Computed values

| formula | symmetry | case | method | remark | result |
|---|---|---|---|---|---|
| N3 Sc2 Y1 | C2/m, #12 | Ti-for-Sc substitution (Ti(Sc)) (site 1 of 3), 1 in 8 | DFT (PBEsol) | doubtful: it includes the strain energy of another functional's geometry | energy of substitution 0.31 eV |
| rhombohedral Sb | R-3m | Sn substituting for Sb, under +1.5% of biaxial strain in the (0001) plane, 1 in 32 | DFT (r2SCAN) | - | average DOS within approximately ±0.4 eV of the Fermi level 0.244 states/eV per atom |
| C1 N2 Zr3 | I4/mmm, #139 | - | DFT (PBEsol) | - | a-axis lattice constant 3.241 angstrom; c-axis length 13.83 angstrom; mass density 7.172 g/cc; average distance from each atom to its closest neighbor 2.283 angstrom; smallest interatomic separation 2.275 angstrom |
| Al4 In1 N6 Sc1 | Cm, #8 | Cd-for-Al substitution (Cd(Al)) (site 2 of 2), 25% Cd | DFT (r2SCAN) | - | net spin magnetic moment per cell 1 μB; largest atomic spin magnetic moment 0.207 μB |